## In5Pd (space group P4/mmm), -1.5% strain applied along the [110] axis
OFR2 results
average DOS within approximately ±0.2 eV of the Fermi level: 0.386 states/eV per atom

## Pd5PbGe (space group P4/mmm)
DFT (PBEsol) results
average DOS within approximately ±0.2 eV of the Fermi level: 0.143 states/eV per atom
GH: 59.22 GPa
isotropic Young's modulus in the Voigt–Reuss–Hill (VRH) scheme: 158.4 GPa
C11: 222.4 GPa
C12: 148.4 GPa
C13: 122.5 GPa

## Ga2PdPtTi2 (space group P-6m2)
OFR2 results
average DOS within approximately ±0.2 eV of the Fermi level: 0.604 states/eV per atom

## BaPdF5 (space group Immm)
BEEF-vdW results
average DOS within approximately ±0.2 eV of the Fermi level: 0.091 states/eV per atom